* melt-quenched amorphous HfO2–La2O3–TiO2 (71.8 mol% HfO2, 10.5 mol% La2O3, 17.7 mol% TiO2): r²SCAN+rVV10 (remark: a learned potential made the glass) phonon heat capacity Cv(100 K) in the harmonic approximation 0.133 J/g·K, phonon heat capacity Cv(150 K) in the harmonic approximation 0.196 J/g·K, phonon heat capacity Cv(200 K) in the harmonic approximation 0.245 J/g·K, phonon heat capacity Cv(250 K) in the harmonic approximation 0.282 J/g·K, phonon heat capacity Cv(300 K) in the harmonic approximation 0.308 J/g·K, phonon heat capacity Cv(400 K) in the harmonic approximation 0.342 J/g·K
* amorphous Si65P15Ca10Y10 oxide: r²SCAN+rVV10 (remark: a learned potential made the glass) phonon heat capacity Cv(100 K) in the harmonic approximation 0.265 J/g·K, phonon heat capacity Cv(150 K) in the harmonic approximation 0.402 J/g·K, phonon heat capacity Cv(200 K) in the harmonic approximation 0.513 J/g·K, phonon heat capacity Cv(250 K) in the harmonic approximation 0.605 J/g·K, phonon heat capacity Cv(300 K) in the harmonic approximation 0.681 J/g·K, phonon heat capacity Cv(400 K) in the harmonic approximation 0.796 J/g·K
* a-Fe85P10Co5: DFT (r2SCAN) (remark: a learned potential made the glass; some cells are partly ordered) phonon heat capacity Cv(500 K) in the harmonic approximation 0.452 J/g·K, phonon heat capacity Cv(600 K) in the harmonic approximation 0.457 J/g·K
* amorphous Si63La37 oxide: r²SCAN+rVV10 (remark: a learned potential made the glass) phonon heat capacity Cv(500 K) in the harmonic approximation 0.594 J/g·K, phonon heat capacity Cv(600 K) in the harmonic approximation 0.624 J/g·K
* melt-quenched amorphous GeO2-SiO2 (molar ratio 87:13): r²SCAN+rVV10 (remark: a learned potential made the glass) phonon heat capacity Cv(500 K) in the harmonic approximation 0.639 J/g·K, phonon heat capacity Cv(600 K) in the harmonic approximation 0.669 J/g·K
* amorphous Sb44S56: r²SCAN+rVV10 (remark: a learned potential made the glass) phonon heat capacity Cv(100 K) in the harmonic approximation 0.222 J/g·K, phonon heat capacity Cv(150 K) in the harmonic approximation 0.273 J/g·K, phonon heat capacity Cv(200 K) in the harmonic approximation 0.301 J/g·K, phonon heat capacity Cv(250 K) in the harmonic approximation 0.316 J/g·K, phonon heat capacity Cv(300 K) in the harmonic approximation 0.325 J/g·K, phonon heat capacity Cv(400 K) in the harmonic approximation 0.335 J/g·K
* melt-quenched amorphous SnO2–Ga2O3–ZrO2 (81.6 mol% SnO2, 11.7 mol% Ga2O3, 6.7 mol% ZrO2): r²SCAN+rVV10 (remark: a learned potential made the glass) phonon heat capacity Cv(100 K) in the harmonic approximation 0.160 J/g·K, phonon heat capacity Cv(150 K) in the harmonic approximation 0.243 J/g·K, phonon heat capacity Cv(200 K) in the harmonic approximation 0.309 J/g·K, phonon heat capacity Cv(250 K) in the harmonic approximation 0.358 J/g·K, phonon heat capacity Cv(300 K) in the harmonic approximation 0.395 J/g·K, phonon heat capacity Cv(400 K) in the harmonic approximation 0.441 J/g·K
* melt-quenched amorphous La2O3–SiO2–Al2O3–ZrO2 (47.7 mol% La2O3, 34.4 mol% SiO2, 8.6 mol% Al2O3, 9.4 mol% ZrO2): r²SCAN+rVV10 (remark: a learned potential made the glass) phonon heat capacity Cv(500 K) in the harmonic approximation 0.465 J/g·K, phonon heat capacity Cv(600 K) in the harmonic approximation 0.480 J/g·K